DFT results

| Formula | Space group | Case | Theory | Result |
|---|---|---|---|---|
| Nb10CuAg | Cmmm | 2 + 2 superlattice | r2SCAN | average volume per atom 17.4 Å³ per atom |
| Co3Ni | P4/mmm, tetragonal | - | PBEsol | unit cell dimension a 2.442 angstrom; c-axis length 6.974 angstrom; mass per unit volume 9.404 g/cc; mean distance to the closest neighbouring atom 2.442 angstrom; mean nearest-neighbour (NN) distance of nickel for a coordination number of 12 2.456 angstrom |
| GdErB3C2 | Pmmm, orthorhombic | 2 + 2 superlattice | PBEsol | D(E) averaged from about 0.4 eV below to about 0.4 eV above EF 0.971 states/eV per atom; DOS spin polarization near EF -67.95 %; largest local magnetic moment (spin contribution) 6.843 μ_B |
| PbZnSe2 | - | sheet, two layers, turned 180°, Se over Se | rev-vdW-DF2 | D(E) averaged from about 0.2 eV below to about 0.2 eV above EF 0.370 states/eV per atom; interlayer binding energy of the bilayer 0.456 J m⁻² |
| YLuNb2O8 | C2, monoclinic | 1 + 1 superlattice | HSE06 | E_f -3.35 eV atom⁻¹ |
| HfPd | P4/nmm, tetragonal | - | r2SCAN | unit cell dimension a 3.402 angstrom; c-axis length 6.279 angstrom; mass per unit volume 13.02 g/cc; mean distance to the closest neighbouring atom 2.749 angstrom; mean nearest-neighbour (NN) distance of palladium for a coordination number of 14 3.036 angstrom |
| Sr2Ag4ZnGe3 | P-4m2 | - | PET-OMAD-S (machine-learned potential) | elastic stiffness coefficient c44 23.46 GPa; max. Γ phonon freq. (computed cell) 198.7 cm⁻¹; Poisson's ratio from the Hill-averaged bulk and shear moduli 0.353; longitudinal acoustic velocity (polycrystalline average) 3.669 km/s; polycrystalline transverse sound velocity 1.749 km/s; Debye temperature from elastic constants 212.7 K |
| AgCuAl2Se2Te2 | C2, monoclinic | - | PBEsol | E_f -0.42 eV atom⁻¹ |